Relaxed structures from a DFT study of O on P's site at the Ga core of the 30° Shockley partial in GaP (F-43m)

They can include metastable forms and reference structures, such as a clean host or a free molecule. Learned potentials proposed many of the starting structures, and made any amorphous part.

The defect in the perfect supercell (Ga288OP287, charge +1), relaxed in r2SCAN:
576
Lattice="20.0321 -18.8864 0 20.0321 18.8864 0 0 0 15.4207" pbc="T T T"
P 20.037 -16.523 0
Ga 22.265 -15.737 0
P 15.578 -13.383 -0.001
P 22.257 -13.378 -0.001
Ga 17.805 -12.592 0
Ga 24.483 -12.593 0
P 11.128 -10.236 -0.001
P 17.802 -10.232 0
P 24.477 -10.233 -0.001
Ga 26.701 -9.45 0.001
Ga 13.353 -9.445 0
Ga 20.027 -9.444 0
P 13.353 -7.085 0
P 20.025 -7.083 0
P 26.686 -7.092 0.002
Ga 8.904 -6.298 0
Ga 15.578 -6.295 0
Ga 22.249 -6.296 0.001
Ga 28.9 -6.311 0.004
P 8.905 -3.937 0
P 15.579 -3.934 0
P 22.251 -3.935 0.002
P 35.631 -3.945 0.033
Ga 4.46 -3.149 0.001
Ga 11.13 -3.148 0
Ga 17.804 -3.145 0
Ga 24.474 -3.149 0.004
P 4.457 -0.787 0
P 11.13 -0.786 0
P 17.804 -0.783 0
P 24.481 -0.789 0
P 37.85 -0.78 0.005
Ga 0.018 0.007 0.001
Ga 6.684 0.001 0
Ga 13.355 0.003 0
Ga 20.03 0.002 0
Ga 33.379 -0.006 0.021
P 6.681 2.363 0
P 13.354 2.366 -0.001
P 20.03 2.363 0
P 26.708 2.354 -0.001
Ga 22.256 3.147 0
Ga 28.935 3.136 0.001
Ga 35.612 3.145 0.004
Ga 8.906 3.152 -0.001
Ga 15.577 3.157 -0.001
P 8.904 5.516 -0.001
P 22.257 5.508 0
P 28.936 5.496 0
Ga 17.805 6.297 0
Ga 24.483 6.292 0
Ga 31.159 6.29 0
P 17.805 8.66 0.001
P 24.484 8.653 0
Ga 20.033 9.441 0
Ga 26.711 9.436 0
P 20.035 11.803 0.001
P 26.711 11.798 0
Ga 22.264 12.589 0.001
P 22.263 14.95 0.002
Ga 17.851 15.753 0.004
P 32.27 -3.942 1.829
Ga 18.924 -15.735 1.928
P 18.919 -13.377 1.927
P 25.596 -13.378 1.927
Ga 14.465 -12.594 1.927
Ga 21.145 -12.59 1.927
P 14.465 -10.234 1.927
P 21.142 -10.23 1.927
P 27.817 -10.23 1.927
Ga 16.69 -9.444 1.927
Ga 23.367 -9.444 1.928
Ga 30.04 -9.441 1.929
P 10.015 -7.087 1.927
P 16.69 -7.083 1.927
P 23.363 -7.083 1.929
P 30.042 -7.08 1.924
Ga 12.241 -6.297 1.927
Ga 18.914 -6.294 1.928
Ga 25.585 -6.298 1.931
Ga 32.269 -6.295 1.931
P 5.567 -3.939 1.929
P 12.242 -3.935 1.927
P 18.916 -3.932 1.929
P 25.608 -3.938 1.919
Ga 27.838 -3.152 1.919
Ga 7.794 -3.149 1.928
Ga 14.467 -3.146 1.928
Ga 21.142 -3.147 1.93
Ga 34.481 -3.133 1.939
P 1.119 -0.786 1.93
P 7.793 -0.787 1.927
P 14.467 -0.784 1.927
P 21.144 -0.786 1.929
P 27.828 -0.798 1.917
P 34.506 -0.782 1.933
Ga 30.066 -0.061 1.895
Ga 3.347 0.001 1.928
Ga 10.019 0.002 1.927
Ga 16.692 0.006 1.928
Ga 23.369 -0.001 1.929
Ga 36.734 0.007 1.933
P 30.061 2.314 1.908
P 3.341 2.361 1.928
P 10.017 2.364 1.927
P 16.69 2.369 1.927
P 23.37 2.359 1.928
P 36.728 2.363 1.929
Ga 5.568 3.148 1.927
Ga 25.596 3.143 1.928
Ga 32.272 3.139 1.926
Ga 12.242 3.154 1.926
Ga 18.918 3.15 1.928
P 12.239 5.519 1.925
P 18.916 5.512 1.928
P 25.597 5.503 1.928
P 32.273 5.499 1.925
Ga 7.789 6.295 1.928
Ga 14.457 6.323 1.916
Ga 21.144 6.294 1.928
Ga 27.824 6.285 1.928
P 27.823 8.647 1.928
P 14.447 8.698 1.905
P 21.144 8.656 1.929
Ga 16.685 9.447 1.924
Ga 23.372 9.439 1.928
Ga 30.048 9.438 1.927
P 16.684 11.811 1.924
P 23.372 11.801 1.929
Ga 18.917 12.588 1.925
Ga 25.6 12.586 1.929
P 18.924 14.95 1.936
Ga 21.155 15.741 1.929
P 28.939 -3.942 3.848
Ga 31.159 -3.154 3.814
P 31.169 -0.8 3.847
Ga 28.945 3.117 3.844
P 15.57 5.529 3.847
P 28.942 5.483 3.849
P 20.034 -16.525 3.855
Ga 22.261 -15.738 3.855
P 15.581 -13.378 3.855
P 22.257 -13.378 3.855
Ga 17.806 -12.589 3.855
Ga 24.483 -12.592 3.855
P 11.128 -10.238 3.854
P 17.804 -10.23 3.855
P 24.48 -10.231 3.855
Ga 13.353 -9.446 3.855
Ga 20.029 -9.442 3.855
Ga 26.704 -9.446 3.855
P 13.353 -7.085 3.855
P 20.028 -7.081 3.855
P 26.704 -7.085 3.855
Ga 8.904 -6.3 3.855
Ga 15.578 -6.294 3.855
Ga 22.253 -6.295 3.856
Ga 28.929 -6.303 3.854
P 8.904 -3.938 3.855
P 15.58 -3.933 3.856
P 22.264 -3.934 3.853
P 35.603 -3.934 3.853
Ga 4.455 -3.15 3.855
Ga 11.13 -3.148 3.855
Ga 17.805 -3.143 3.857
Ga 24.493 -3.15 3.852
P 4.455 -0.789 3.856
P 11.13 -0.786 3.854
P 17.804 -0.78 3.856
P 24.489 -0.791 3.853
P 37.842 -0.785 3.857
Ga 0.006 0.003 3.856
Ga 6.681 -0.001 3.855
Ga 13.354 0.004 3.854
Ga 20.031 0.003 3.856
Ga 26.716 -0.007 3.852
Ga 33.387 0.003 3.861
P 6.679 2.36 3.855
P 13.353 2.367 3.854
P 20.03 2.364 3.856
P 26.714 2.351 3.852
P 33.389 2.359 3.854
Ga 8.904 3.148 3.855
Ga 22.257 3.147 3.857
Ga 15.575 3.162 3.851
Ga 35.614 3.15 3.857
P 8.901 5.509 3.855
P 22.257 5.508 3.856
Ga 11.125 6.297 3.855
Ga 17.801 6.301 3.853
Ga 24.484 6.29 3.856
Ga 31.161 6.288 3.854
P 11.123 8.659 3.854
P 17.798 8.663 3.853
P 24.483 8.651 3.856
Ga 13.346 9.449 3.853
Ga 20.028 9.443 3.854
Ga 26.712 9.433 3.857
P 13.347 11.81 3.856
P 20.027 11.805 3.854
P 26.71 11.796 3.856
Ga 15.572 12.591 3.856
Ga 22.257 12.589 3.854
P 22.258 14.95 3.857
Ga 17.8 15.744 3.857
Ga 18.922 -15.736 5.782
P 18.919 -13.377 5.782
P 25.595 -13.379 5.782
Ga 14.467 -12.591 5.782
Ga 21.145 -12.59 5.782
P 14.466 -10.232 5.782
P 21.142 -10.229 5.782
P 27.818 -10.231 5.782
Ga 16.691 -9.442 5.782
Ga 23.367 -9.443 5.782
Ga 30.042 -9.445 5.783
P 10.016 -7.089 5.782
P 16.691 -7.081 5.782
P 23.368 -7.082 5.782
P 30.042 -7.084 5.783
Ga 12.241 -6.297 5.782
Ga 18.915 -6.292 5.782
Ga 25.593 -6.298 5.782
Ga 32.263 -6.292 5.783
P 5.566 -3.939 5.782
P 12.242 -3.936 5.782
P 18.922 -3.931 5.782
P 25.604 -3.938 5.783
P 32.265 -3.933 5.783
Ga 7.793 -3.15 5.782
Ga 27.83 -3.151 5.783
Ga 14.466 -3.145 5.782
Ga 21.15 -3.146 5.783
Ga 34.489 -3.147 5.783
P 1.116 -0.787 5.782
P 7.792 -0.789 5.782
P 14.466 -0.782 5.782
P 21.148 -0.786 5.782
P 27.827 -0.794 5.783
P 34.503 -0.788 5.783
Ga 3.344 0 5.782
Ga 10.018 0 5.782
Ga 16.69 0.011 5.782
Ga 23.376 -0.003 5.783
Ga 30.051 -0.015 5.783
Ga 36.727 0.005 5.783
P 30.055 2.343 5.783
P 3.34 2.36 5.782
P 10.016 2.362 5.782
P 16.686 2.376 5.782
P 23.374 2.357 5.783
P 36.728 2.362 5.782
Ga 5.567 3.147 5.782
Ga 25.602 3.139 5.783
Ga 32.275 3.145 5.782
Ga 12.24 3.151 5.782
Ga 18.915 3.153 5.782
P 12.238 5.513 5.782
P 18.913 5.515 5.782
P 25.599 5.499 5.782
P 32.275 5.504 5.782
Ga 7.788 6.294 5.782
Ga 14.462 6.303 5.783
Ga 21.141 6.296 5.783
Ga 27.83 6.272 5.782
P 27.826 8.637 5.782
P 14.46 8.665 5.783
P 21.14 8.658 5.783
Ga 16.687 9.446 5.783
Ga 23.369 9.44 5.782
Ga 30.048 9.436 5.782
P 16.687 11.809 5.783
P 23.368 11.801 5.783
Ga 18.915 12.591 5.783
Ga 25.597 12.586 5.782
P 18.913 14.953 5.783
Ga 21.144 15.74 5.783
P 20.034 -16.525 7.71
Ga 22.262 -15.738 7.71
P 15.581 -13.378 7.71
P 22.257 -13.378 7.71
Ga 17.806 -12.589 7.709
Ga 24.483 -12.592 7.71
P 11.128 -10.238 7.71
P 17.804 -10.23 7.71
P 24.48 -10.231 7.71
Ga 13.353 -9.446 7.71
Ga 20.029 -9.442 7.71
Ga 26.704 -9.446 7.71
P 13.353 -7.085 7.71
P 20.028 -7.081 7.709
P 26.704 -7.085 7.71
Ga 8.904 -6.3 7.709
Ga 15.578 -6.294 7.71
Ga 22.253 -6.295 7.709
Ga 28.929 -6.303 7.711
P 8.904 -3.938 7.71
P 15.58 -3.933 7.709
P 22.264 -3.934 7.712
P 28.939 -3.942 7.717
P 35.603 -3.934 7.713
Ga 4.455 -3.15 7.709
Ga 11.13 -3.148 7.71
Ga 17.805 -3.143 7.708
Ga 24.493 -3.15 7.714
P 4.455 -0.789 7.709
P 11.13 -0.786 7.71
P 17.804 -0.78 7.708
P 24.489 -0.791 7.713
P 31.169 -0.8 7.719
P 37.842 -0.785 7.708
Ga 0.006 0.003 7.709
Ga 6.681 -0.001 7.71
Ga 13.354 0.004 7.71
Ga 20.031 0.003 7.709
Ga 26.716 -0.007 7.713
Ga 33.387 0.003 7.705
P 6.679 2.36 7.71
P 13.353 2.367 7.711
P 20.03 2.364 7.709
P 26.714 2.351 7.713
P 33.389 2.359 7.71
Ga 8.904 3.148 7.71
Ga 22.257 3.147 7.708
Ga 28.945 3.117 7.721
Ga 15.575 3.162 7.714
Ga 35.614 3.15 7.708
P 8.901 5.509 7.71
P 15.57 5.529 7.718
P 22.257 5.508 7.709
P 28.942 5.483 7.716
Ga 11.125 6.297 7.71
Ga 17.801 6.301 7.712
Ga 24.484 6.29 7.709
Ga 31.161 6.288 7.711
P 11.123 8.659 7.711
P 17.798 8.663 7.713
P 24.483 8.651 7.709
Ga 13.346 9.449 7.712
Ga 20.028 9.443 7.711
Ga 26.712 9.433 7.708
P 13.347 11.81 7.71
P 20.027 11.805 7.711
P 26.71 11.796 7.708
Ga 15.572 12.591 7.71
Ga 22.257 12.589 7.711
P 22.258 14.95 7.708
Ga 17.8 15.744 7.708
Ga 31.159 -3.153 7.752
Ga 18.924 -15.735 9.636
P 18.919 -13.377 9.637
P 25.596 -13.378 9.637
Ga 14.465 -12.594 9.637
Ga 21.145 -12.59 9.637
P 14.465 -10.234 9.638
P 21.142 -10.23 9.637
P 27.817 -10.23 9.637
Ga 16.69 -9.444 9.637
Ga 23.367 -9.444 9.637
Ga 30.04 -9.441 9.636
P 10.015 -7.087 9.637
P 16.69 -7.083 9.637
P 23.363 -7.083 9.636
P 30.041 -7.08 9.642
Ga 12.241 -6.297 9.637
Ga 18.914 -6.293 9.636
Ga 25.585 -6.298 9.634
Ga 32.269 -6.295 9.634
P 5.567 -3.939 9.636
P 12.242 -3.935 9.637
P 18.916 -3.932 9.636
P 25.608 -3.938 9.646
Ga 27.838 -3.152 9.647
Ga 7.794 -3.149 9.637
Ga 14.467 -3.146 9.637
Ga 21.142 -3.147 9.635
Ga 34.481 -3.133 9.626
P 1.119 -0.786 9.635
P 7.793 -0.787 9.637
P 14.467 -0.784 9.637
P 21.144 -0.786 9.636
P 27.828 -0.798 9.648
P 34.506 -0.782 9.632
Ga 3.347 0.001 9.637
Ga 10.019 0.002 9.638
Ga 16.692 0.006 9.637
Ga 23.369 -0.001 9.637
Ga 36.734 0.007 9.632
P 3.341 2.361 9.637
P 10.017 2.364 9.638
P 16.69 2.369 9.638
P 23.37 2.359 9.637
P 36.728 2.363 9.636
Ga 5.568 3.148 9.637
Ga 25.596 3.143 9.637
Ga 32.272 3.139 9.639
Ga 12.242 3.154 9.639
Ga 18.917 3.15 9.637
P 12.239 5.519 9.64
P 18.916 5.512 9.637
P 25.597 5.503 9.637
P 32.273 5.499 9.639
Ga 7.789 6.295 9.637
Ga 14.457 6.323 9.649
Ga 21.144 6.294 9.637
Ga 27.824 6.285 9.637
P 27.823 8.647 9.637
P 21.144 8.656 9.637
Ga 16.685 9.447 9.641
Ga 23.372 9.439 9.637
Ga 30.048 9.438 9.637
P 16.684 11.811 9.641
P 23.372 11.801 9.636
Ga 18.917 12.588 9.641
Ga 25.6 12.586 9.636
P 18.924 14.95 9.629
Ga 21.155 15.741 9.636
P 32.269 -3.943 9.736
Ga 30.066 -0.061 9.67
P 30.061 2.314 9.657
P 14.447 8.698 9.661
P 35.63 -3.945 11.533
Ga 33.379 -0.006 11.545
P 20.037 -16.523 11.564
Ga 22.265 -15.737 11.565
P 15.578 -13.383 11.565
P 22.257 -13.378 11.565
Ga 17.805 -12.592 11.564
Ga 24.483 -12.593 11.565
P 11.128 -10.236 11.565
P 17.802 -10.232 11.565
P 24.477 -10.233 11.566
Ga 13.353 -9.445 11.565
Ga 20.027 -9.444 11.565
Ga 26.701 -9.45 11.564
P 13.353 -7.085 11.565
P 20.025 -7.083 11.564
P 26.686 -7.092 11.563
Ga 8.904 -6.298 11.565
Ga 15.578 -6.295 11.565
Ga 22.249 -6.296 11.564
Ga 28.9 -6.311 11.561
P 28.933 -3.957 11.597
P 8.905 -3.937 11.565
P 15.579 -3.934 11.565
P 22.251 -3.935 11.563
Ga 4.46 -3.149 11.564
Ga 11.13 -3.147 11.565
Ga 17.804 -3.144 11.565
Ga 24.474 -3.149 11.561
P 31.19 -0.88 11.628
P 4.457 -0.787 11.565
P 11.13 -0.786 11.565
P 17.804 -0.783 11.565
P 24.481 -0.789 11.565
P 37.85 -0.78 11.56
Ga 0.018 0.007 11.564
Ga 6.684 0.001 11.565
Ga 13.355 0.003 11.565
Ga 20.03 0.002 11.564
Ga 26.705 -0.004 11.569
P 6.681 2.363 11.565
P 13.354 2.366 11.565
P 20.03 2.363 11.565
P 26.708 2.354 11.566
P 33.385 2.35 11.568
Ga 22.256 3.147 11.565
Ga 28.935 3.136 11.564
Ga 35.612 3.145 11.561
Ga 8.906 3.152 11.566
Ga 15.577 3.157 11.566
P 8.904 5.516 11.566
P 15.575 5.523 11.567
P 22.257 5.508 11.565
P 28.936 5.496 11.565
Ga 11.129 6.305 11.567
Ga 17.805 6.297 11.565
Ga 24.483 6.292 11.565
Ga 31.159 6.29 11.565
P 11.123 8.673 11.567
P 17.805 8.66 11.564
P 24.484 8.652 11.565
Ga 20.033 9.441 11.565
Ga 26.711 9.436 11.565
Ga 13.329 9.502 11.597
P 20.035 11.803 11.564
P 26.711 11.798 11.565
P 13.314 11.903 11.613
Ga 15.575 12.573 11.577
Ga 22.264 12.589 11.565
P 22.263 14.95 11.563
Ga 17.851 15.753 11.561
Ga 31.184 -3.271 11.775
Ga 18.929 -15.734 13.493
P 18.918 -13.377 13.493
P 25.6 -13.372 13.493
Ga 14.466 -12.594 13.493
Ga 21.145 -12.591 13.493
P 14.465 -10.234 13.493
P 21.139 -10.231 13.493
P 27.825 -10.216 13.493
Ga 16.69 -9.444 13.493
Ga 23.364 -9.446 13.493
Ga 30.054 -9.425 13.493
P 10.016 -7.087 13.493
P 16.689 -7.083 13.493
P 23.358 -7.086 13.493
P 30.025 -7.049 13.493
Ga 12.241 -6.297 13.493
Ga 18.914 -6.294 13.493
Ga 25.58 -6.301 13.493
Ga 32.172 -6.066 13.492
O 31.908 -4.063 13.492
P 5.568 -3.938 13.493
P 12.242 -3.935 13.493
P 18.916 -3.933 13.493
P 25.573 -3.941 13.493
Ga 27.787 -3.157 13.493
Ga 7.794 -3.149 13.493
Ga 14.467 -3.146 13.493
Ga 21.141 -3.147 13.493
Ga 34.859 -3.02 13.493
P 1.121 -0.785 13.493
P 7.793 -0.787 13.493
P 14.467 -0.784 13.493
P 21.142 -0.786 13.493
P 27.821 -0.796 13.493
P 34.503 -0.748 13.493
Ga 3.35 0.003 13.493
Ga 10.019 0.002 13.493
Ga 16.692 0.005 13.493
Ga 23.367 -0.001 13.493
Ga 30.046 -0.004 13.493
Ga 36.769 0.02 13.493
P 3.344 2.363 13.493
P 10.017 2.364 13.493
P 16.69 2.369 13.493
P 23.369 2.359 13.493
P 30.048 2.35 13.493
P 36.728 2.37 13.493
Ga 18.918 3.15 13.493
Ga 25.594 3.144 13.493
Ga 32.269 3.143 13.493
Ga 5.571 3.152 13.493
Ga 12.242 3.153 13.493
P 12.24 5.517 13.493
P 18.918 5.512 13.493
P 25.596 5.504 13.493
P 32.273 5.501 13.493
Ga 7.794 6.305 13.493
Ga 14.461 6.31 13.493
Ga 21.145 6.294 13.493
Ga 27.823 6.286 13.493
P 27.823 8.647 13.493
P 14.461 8.681 13.493
P 21.145 8.656 13.493
Ga 16.695 9.439 13.493
Ga 23.373 9.44 13.493
Ga 30.047 9.439 13.493
P 16.701 11.804 13.493
P 23.372 11.802 13.493
Ga 18.93 12.587 13.493
Ga 25.6 12.587 13.493
P 18.933 14.951 13.493
Ga 21.164 15.742 13.493
Ga 31.185 -3.272 15.21
P 28.933 -3.957 15.389
P 31.19 -0.88 15.358
Ga 26.705 -0.004 15.417
P 33.385 2.35 15.418
P 15.575 5.523 15.419
Ga 11.129 6.305 15.419
P 11.123 8.673 15.419
Ga 13.329 9.503 15.389
P 13.314 11.904 15.372
Ga 15.575 12.573 15.409
